DFT results

Compound & Space group & Theory & E$_{f}$ [eV atom⁻¹] \\
\hline
FeVSb & F$\bar{4}$3m, no. 216 & PBEsol & -0.27 \\